{"compound": "In2AlGaAs4", "space_group": "Pm, no. 6", "system": "+1% axial strain in the [100] direction", "method": "DFT-PBEsol", "longest Al bond length in the first coordination shell [angstrom]": 2.477, "average lateral strain [%]": -0.259}
{"compound": "GaAlO3", "space_group": "Cm, no. 8", "system": "+4.5% axial strain in the [100] direction", "method": "DFT-PBE", "longest Al bond length in the first coordination shell [angstrom]": 2.076, "average lateral strain [%]": -1.224}
{"compound": "Ru4Cu3Al3", "space_group": "C2/m, no. 12", "system": "+1.5% biaxial strain parallel to (001)", "method": "DFT-r2SCAN", "longest Al bond length in the first coordination shell [angstrom]": 3.031, "ε⊥ (normal to the (001) plane) [%]": -1.930}
{"compound": "RhCuAl4", "space_group": "Cmmm, no. 65", "system": "P = 10 GPa", "method": "DFT-r2SCAN", "longest Al bond length in the first coordination shell [angstrom]": 2.916, "volumetric strain [%]": -7.012}
{"compound": "Al4PAs2Sb", "space_group": "Pmm2, no. 25", "system": "+0.5% axial strain in the [001] direction", "method": "DFT-PBEsol", "longest Al bond length in the first coordination shell [angstrom]": 2.613, "average lateral strain [%]": -0.166}
{"compound": "AlB7N8", "space_group": "Cmm2, no. 35", "system": "-0.5% axial strain in the [100] direction", "method": "PBE+D3(BJ)", "longest Al bond length in the first coordination shell [angstrom]": 1.700, "average lateral strain [%]": 0.071}
{"compound": "Sc6InAlN8", "space_group": "Pmmm, no. 47", "method": "DFT-PBE", "longest Al bond length in the first coordination shell [angstrom]": 2.180}
{"compound": "CoNiAl2", "space_group": "Cmmm, no. 65", "method": "DFT-PBEsol", "longest Al bond length in the first coordination shell [angstrom]": 2.906}
{"compound": "CoNiCuAl3", "space_group": "Pm", "system": "-2.25% biaxial strain in the (010) plane", "method": "DFT-PBEsol", "longest Al bond length in the first coordination shell [angstrom]": 2.985, "ε⊥ (normal to the (010) plane) [%]": 3.122}
{"compound": "MoAl", "space_group": "Cmmm", "system": "+1.5% uniaxial strain along [100]", "method": "DFT-r2SCAN", "longest Al bond length in the first coordination shell [angstrom]": 3.328, "average lateral strain [%]": -0.517}
{"compound": "ScAlN2", "space_group": "Cm, no. 8", "system": "-1% biaxial strain parallel to (010)", "method": "DFT-r2SCAN", "longest Al bond length in the first coordination shell [angstrom]": 1.957}
{"compound": "monoclinic AlNbO4", "space_group": "C2/m", "system": "+1.5% biaxial strain in the (100) plane", "method": "DFT-PBE", "longest Al bond length in the first coordination shell [angstrom]": 2.010, "ε⊥ (normal to the (100) plane) [%]": -1.261}
{"compound": "AlB3N4", "space_group": "Imm2, no. 44", "system": "P = 0.5 GPa", "method": "PBE+D3(BJ)", "longest Al bond length in the first coordination shell [angstrom]": 1.698, "volumetric strain [%]": -1.579}
{"compound": "Ga3AlO6", "space_group": "Cm, no. 8", "system": "+1% axial strain in the [010] direction", "method": "DFT-PBEsol", "longest Al bond length in the first coordination shell [angstrom]": 1.810, "average lateral strain [%]": -0.279}
{"compound": "TaAlF5", "space_group": "Immm", "system": "+1.5% biaxial strain in the (001) plane", "method": "PBE+D3(BJ)", "longest Al bond length in the first coordination shell [angstrom]": 1.852, "ε⊥ (normal to the (001) plane) [%]": -0.350}
{"compound": "Sr3Hf3Al16", "space_group": "C2/m, no. 12", "system": "-2% biaxial strain parallel to (001)", "method": "DFT-PBE", "longest Al bond length in the first coordination shell [angstrom]": 3.349, "ε⊥ (normal to the (001) plane) [%]": 2.751}
{"compound": "Ti2TaNbAl12", "space_group": "Pmmm, no. 47", "system": "+1% axial strain in the [100] direction", "method": "DFT-r2SCAN", "longest Al bond length in the first coordination shell [angstrom]": 2.893, "average lateral strain [%]": -0.238}
{"compound": "InGa2Al2Sb5", "space_group": "Imm2, no. 44", "method": "DFT-PBEsol", "longest Al bond length in the first coordination shell [angstrom]": 2.676}
{"compound": "InAlN2", "space_group": "Cm, no. 8", "system": "+1.6% biaxial strain parallel to (001)", "method": "DFT-PBEsol", "longest Al bond length in the first coordination shell [angstrom]": 2.007, "ε⊥ (normal to the (001) plane) [%]": -1.359}
{"compound": "Zn3Al2Ge3N8", "space_group": "Cmm2", "system": "+0.75% biaxial strain in the (001) plane", "method": "DFT-PBEsol", "longest Al bond length in the first coordination shell [angstrom]": 2.007, "ε⊥ (normal to the (001) plane) [%]": -1.016}
{"compound": "Al4P3As", "space_group": "Amm2, no. 38", "method": "DFT-PBE", "longest Al bond length in the first coordination shell [angstrom]": 2.454}
{"compound": "YScAl2N4", "space_group": "Pmm2, no. 25", "system": "-2.25% biaxial strain parallel to (100)", "method": "DFT-PBE", "longest Al bond length in the first coordination shell [angstrom]": 2.251, "ε⊥ (normal to the (100) plane) [%]": 0.985}
{"compound": "Ti6AlInC2", "space_group": "Pmma", "system": "+3% biaxial strain in the (100) plane", "method": "DFT-PBEsol", "longest Al bond length in the first coordination shell [angstrom]": 3.002, "ε⊥ (normal to the (100) plane) [%]": -1.689}
{"compound": "InAlAsSb", "space_group": "Pmm2, no. 25", "method": "DFT-PBE", "longest Al bond length in the first coordination shell [angstrom]": 2.673}
{"compound": "theta-aluminium oxide", "system": "+0.5% axial strain in the [010] direction", "method": "DFT-PBE", "longest Al bond length in the first coordination shell [angstrom]": 2.029, "average lateral strain [%]": -0.113}
{"compound": "Ba3Al2Sn2", "space_group": "Immm, no. 71", "method": "DFT-r2SCAN", "longest Al bond length in the first coordination shell [angstrom]": 2.768}
{"compound": "alumotantite (aluminum orthotantalate)", "system": "-1% biaxial strain parallel to (100)", "method": "DFT-PBE", "longest Al bond length in the first coordination shell [angstrom]": 1.926, "ε⊥ (normal to the (100) plane) [%]": 0.914}
{"compound": "Ga3AlN4", "space_group": "Cm", "system": "-1% biaxial strain in the (001) plane", "method": "DFT-PBE", "longest Al bond length in the first coordination shell [angstrom]": 1.909, "ε⊥ (normal to the (001) plane) [%]": 0.698}
{"compound": "AlB5N6", "space_group": "Amm2, no. 38", "system": "P = 2 GPa", "method": "rev-vdW-DF2", "longest Al bond length in the first coordination shell [angstrom]": 1.722, "volumetric strain [%]": -5.136}
{"compound": "YInGa2Al2P6", "space_group": "Cm, no. 8", "system": "-1.6% biaxial strain parallel to (010)", "method": "DFT-PBEsol", "longest Al bond length in the first coordination shell [angstrom]": 2.441, "ε⊥ (normal to the (010) plane) [%]": 1.300}
{"compound": "Cr2AlAs", "space_group": "P21", "system": "-3% biaxial strain in the (100) plane", "method": "DFT-PBEsol", "longest Al bond length in the first coordination shell [angstrom]": 2.935, "ε⊥ (normal to the (100) plane) [%]": 2.162}
{"compound": "InAlAsN", "space_group": "Pmm2, no. 25", "system": "-1.5% biaxial strain parallel to (001)", "method": "DFT-PBE", "longest Al bond length in the first coordination shell [angstrom]": 1.897, "ε⊥ (normal to the (001) plane) [%]": 1.533}